Simulation summary

detailed balance with unit sticking on RPBE//rev-vdW-DF2 run on cyclo-C(CH₃)CH₂CH₂CHCHCH adsorbed on Mo(110) (remark: the same calculation in rev-vdW-DF2 missed its lab check on binding energies) finished: log10 k_des(200 °C) in s⁻¹ = 10.4, log10 k_des(300 °C) in s⁻¹ = 11.9, log10 k_des(400 °C) in s⁻¹ = 12.9